{"compound": "stannite-type SnHgCu2Se4", "system": "uniaxial strain ε = +1.5% along [001]", "method": "PBEsol", "remark": "doubtful", "uniaxial stress, positive in tension [GPa]": 0.414}
{"compound": "Pb4Te3Se", "space_group": "R3m, #160", "method": "r2SCAN", "calculated band gap [eV]": 0.74}
{"compound": "MoTiSi4", "space_group": "Amm2, #38", "system": "(001)-plane biaxial strain: +2%", "method": "LDA", "density of states within about 0.2 eV of the Fermi level [states/eV per atom]": 0.691}
{"compound": "YSb", "space_group": "Fm-3m, #225", "system": "at the lattice parameters of YAs", "method": "PET-OMat-S (machine-learned potential)", "shear modulus (Hill average) [GPa]": 42.16, "Young's modulus (Hill average) [GPa]": 113.2, "elastic constant C11 [GPa]": 293.4, "elastic constant C12 [GPa]": 32.90, "elastic constant C44 [GPa]": 15.00}